Mg3Hg12WS16 [I-43m] / r2SCAN+rVV10 (remark: the magnetic order is undecided) / largest local moment: 0.40 μ_B / μ0M: 0.01 T / absolute DOS spin polarization at EF: 55 % / energetic preference for ferromagnetism over the lowest-lying alternative ordering: 0.0 meV per magnetic atom
SrAg7Au8F32 [I422] / PBE0 / largest local moment: 0.07 μ_B / μ0M: 0.02 T